First-principles data

NiSn₃ in P6₃/m, no. 176 by BLYP → density of states N(E) averaged over approximately E_F ± 0.2 eV 0.383 states/eV per atom
HfCo₂Ni₂Ga₃ in P4̄m2, no. 115 by TM → density of states N(E) averaged over approximately E_F ± 0.4 eV 0.709 states/eV per atom
Mg₂VBr₆ in C2/m, no. 12 by r2SCAN+D3(BJ) → formation energy -1.75 eV/atom
Au₃Ag₃In₂ in P3m1, no. 156 by r²SCAN → density of states N(E) averaged over approximately E_F ± 0.4 eV 0.312 states/eV per atom
HfPtPd₂ (100) in I4/mmm, no. 139, 5.9-Å-thick slab by rev-vdW-DF2 (remark: doubtful: it includes the strain energy of another functional's geometry) → surface formation energy 2.30 J m⁻²
As₂SO₂ in C2, no. 5 by SevenNet-l3i5+D3(BJ) (machine-learned potential) → cell volume per atom 19.1 Å³/atom
CaRhSb₂ (112̄0) in R3m, no. 160, 6.4-Å-thick slab by HSE06 → density of states N(E) averaged over approximately E_F ± 0.2 eV 0.354 states/eV per atom
InGa₆P₇ in R3, no. 146, aluminum substituting for gallium (site 1 of 2), 8.33% Al-doped by HSE06 (remark: doubtful: the k-points may have missed a band edge, or a crossing of bands) → theoretical largest gap near E_F 2.299 eV, theoretical E_LUMO − E_HOMO 2.299 eV
Mn3Co3Si2 in R3m, (11-20) surface, 3.9 Å film by PBEsol+DMFT → largest persistent d-electron local moment in the paramagnet 3.911 Bohr magnetons, instantaneous d-shell moment (maximum over sites) 3.997 Bohr magnetons
NbWMo₃ in I4mm, no. 107 by PBEsol → formation energy -0.06 eV/atom
In3GaPAs3 in P3m1, Si substituting for As (next to 3 Ga and 1 In), 1 in 12 by r²SCAN → unit-cell parameter a 4.181 angstrom, unit cell dimension c 13.88 angstrom, mean dopant-site bond length (CN = 4) 2.482 angstrom, change in average atomic volume -0.367 %
CaSnO₃ in R3̄, no. 148, rhenium substituting for tin, 1 out of 8 by HSE06 → theoretical E_LUMO − E_HOMO 2.474 eV, net spin magnetisation per cell 3 Bohr magnetons, highest spin magnetic moment among all atomic sites 2.589 Bohr magnetons
MgRhCoSi in F4̄3m, no. 216 by r²SCAN → unit-cell parameter a 5.812 angstrom
MgRh₄Ge₆ (001) in I4̄2m, no. 121, 13.6-Å-thick slab by HSE06 (remark: doubtful: it includes the strain energy of another functional's geometry) → surface formation energy 1.45 J m⁻²
BaCaZn₂Ge₂ in P3̄m1, no. 164, neutral vacant zinc site, supercell of 24 atoms by r²SCAN → mean radial displacement of the defect's first coordination shell (positive outward) 0.047 angstrom, maximum atomic displacement in the host lattice 0.093 angstrom
Na₄C₄P₃N in Fmm2, no. 42 by optB88-vdW (remark: doubtful) → harmonic mean of the directional hole effective masses 1.564 m₀
Ta2V2Si4As3P in I4mm by SevenNet-0 (machine-learned potential) → cell volume per atom 15.2 Å³/atom
MgLaPtGe₂ in I4̄m2, no. 119, gold substituting for platinum, 1 out of 5 by r2SCAN+rVV10 → density of states N(E) averaged over approximately E_F ± 0.4 eV 0.224 states/eV per atom
RuGa₂Al₆ in P31m, no. 157 by LDA → density of states N(E) averaged over approximately E_F ± 0.4 eV 0.294 states/eV per atom
PdCoSn₄ in P4/mmm, no. 123 by PET-OMat-S (machine-learned potential) → cell volume per atom 21.7 Å³/atom
Cs₃RbCd₂Pb₂ in Pm, no. 6, neutral lead antisite on the cadmium site, supercell of 32 atoms by r²SCAN → mean radial displacement of the defect's first coordination shell (positive outward) 0.036 angstrom, maximum atomic displacement in the host lattice 0.273 angstrom
WMoNbC3 in Pm by r²SCAN → crystal density 10.51 g/cc, mean nearest-neighbour (NN) spacing 2.203 angstrom, average distance between Nb and its 6 nearest neighbours 2.253 angstrom
UPtGa in P6̄2m, no. 189 by r²SCAN → cell volume per atom 19.8 Å³/atom
Ba₃HfTi₂O₉ in Amm2, no. 38 by r²SCAN → formation energy -3.55 eV/atom
ThCo9Si2 in I41/amd, neutral Si vacancy, 24-atom cell, from the pure elements by PBEsol → E_form 3.79 eV
NpSeO₅, two-dimensional crystal by LDA+U → EA 4.78 eV
21R-SiC, sulfur substituting for carbon (site 6 of 7), 4.76% S-doped by LDA (remark: doubtful) → net spin magnetisation per cell 0.250 Bohr magnetons, highest spin magnetic moment among all atomic sites 0.077 Bohr magnetons
NbMo₂Pt in Ama2, no. 40 by PBEsol → density of states N(E) averaged over approximately E_F ± 0.2 eV 1.194 states/eV per atom, G_VRH 97.01 GPa, aggregate Young's modulus Y (VRH) 259.1 GPa, ν (Hill average) 0.335, longitudinal acoustic velocity (polycrystalline average) 5.567 km/s, polycrystalline transverse sound velocity 2.772 km/s
RuPtRh4Co2Al8 in P2/m by r²SCAN → cell volume per atom 12.9 Å³/atom
Co₂Cu₅Al in Pmm2, no. 25 by EAM (force field) → G_VRH 37.32 GPa, aggregate Young's modulus Y (VRH) 99.42 GPa, ν (Hill average) 0.332, longitudinal acoustic velocity (polycrystalline average) 4.348 km/s, polycrystalline transverse sound velocity 2.181 km/s, Debye temperature from elastic constants 316.0 K
RuNi₂Cu₂ (112̄0) in R3̄m, no. 166, 6.4-Å-thick slab by PBEsol+SOC → net magnetization 0.13 μB/atom
HgB2SnO6 in R-3, neutral B vacancy, 40-atom cell, from the pure elements by LDA (remark: doubtful: it includes the strain energy of another functional's geometry) → E_form 10.80 eV